Simulation summary

- cyclo-CCCH(O)CHCHCH adsorption structure on Mo(110): rev-vdW-DF2 minimum adsorbate–surface O–Mo distance 2.10 angstrom, minimum adsorbate–surface C–Mo distance 2.12 angstrom, d(O–C) in the adsorbate 1.45 angstrom, longest intra-adsorbate C-C bond length 1.54 angstrom